According to hybrid DFT (HSE06), K2BeZnAs2 (Pmmn) has a calculated min. direct gap of 1.54 eV. At the hybrid DFT (HSE06) level, Be3As2 (I-42d) shows a calculated min. direct gap of 1.12 eV. According to hybrid DFT (HSE06), Cs2AgCoF6 (Fm-3m) has a calculated min. direct gap of 4.51 eV. According to hybrid DFT (HSE06), Ba2ZrSeS3 (Immm) has a calculated min. direct gap of 1.38 eV. According to hybrid DFT (HSE06), Li2MgO2 (P-3m1) has a calculated min. direct gap of 6.88 eV. At the hybrid DFT (HSE06) level, TlSrI3 (R-3) shows a calculated min. direct gap of 4.09 eV and a calculated Eg^SOC of 3.72 eV. At the hybrid DFT (HSE06) level, La4O5Te (I-4m2) shows a calculated min. direct gap of 2.20 eV and a ρ_calc of 6.22 g cm⁻³. According to hybrid DFT (HSE06), Li2CdO2 (P-4m2) has a calculated min. direct gap of 3.06 eV. At the DFT (r2SCAN) level, ordered Mg0.5Zn0.5SiO3 (Pbcn) shows a calculated min. direct gap of 4.62 eV. At the hybrid DFT (HSE06) level, Na2HfO3 (C2/m) shows a calculated min. direct gap of 6.49 eV. At the hybrid DFT (HSE06) level, cubic CsSnI3 shows a calculated min. direct gap of 0.49 eV. At the hybrid DFT (HSE06) level, Ag2HgSI2 (Cmc2_1) shows a calculated min. direct gap of 2.40 eV. At the DFT (r2SCAN) level, Na2MgGeO4 (C222_1) shows a calculated min. direct gap of 3.93 eV. According to hybrid DFT (HSE06), ZnAu2O4 (I4_1/a) has a calculated min. direct gap of 2.82 eV. At the DFT (r2SCAN) level, SrHgSn2O6 (R32) shows a calculated min. direct gap of 1.20 eV. At the hybrid DFT (HSE06) level, ScAl2N3 (R3m) shows a calculated min. direct gap of 4.35 eV.